{"formula": "HZO", "sg": "Pc", "case": "La(Zr)–Ta(Hf) center, polar orthorhombic phase, Hf and Zr in alternate (001) planes, charge -1, spin 1/2, about C1 symmetry, nucleus: Ta with 7 O at 1.93 to 2.30 Å, part of the defect and with the most spin", "xc": "r2SCAN on HSE06 geometries", "remark": "transition-metal guests' couplings missed their lab check; the orbital term is left out, and may be large; the isotropic part lacks core polarization; in a test radical the isotropic part was over 25% off the all-electron value", "dipolar hyperfine coupling constant of ¹⁸¹Ta (T in A∥ = a_iso + 2T) [MHz]": -59.0}
{"formula": "monoclinic ZrO2", "sg": "P21/c", "case": "Si on Zr's site next to Ta on Zr's site, charge 0, spin 1/2, about C1 symmetry, nucleus: Ta with 7 O at 1.95 to 2.27 Å, part of the defect, 3.74 Å from the atom with the most spin", "xc": "HSE", "remark": "transition-metal guests' couplings missed their lab check; this charge is never the stable one; the isotropic part lacks core polarization; in a test radical the isotropic part was over 25% off the all-electron value", "dipolar hyperfine coupling constant of ¹⁸¹Ta (T in A∥ = a_iso + 2T) [MHz]": -1.01}
{"formula": "monoclinic HfO2", "sg": "P21/c", "case": "Ca on Hf's site next to Ta on Hf's site, charge -2, spin 1/2, about C1 symmetry, nucleus: Ta with 7 O at 1.96 to 2.26 Å, part of the defect and with the most spin", "xc": "r2SCAN on HSE06 geometries", "remark": "transition-metal guests' couplings missed their lab check; the orbital term is left out, and may be large; the isotropic part lacks core polarization; in a test radical the isotropic part was over 25% off the all-electron value", "dipolar hyperfine coupling constant of ¹⁸¹Ta (T in A∥ = a_iso + 2T) [MHz]": -58.2}
{"formula": "2H-aluminum nitride", "case": "Ta(Al), charge +1, spin 1/2, about Cs symmetry, nucleus: Ta with 5 N at 1.96 to 2.78 Å, part of the defect and with the most spin", "xc": "DD-PBE0 on HSE06 geometries", "remark": "transition-metal guests' couplings missed their lab check; the orbital term is left out, and may be large; the isotropic part lacks core polarization", "dipolar hyperfine coupling constant of ¹⁸¹Ta (T in A∥ = a_iso + 2T) [MHz]": -61.7}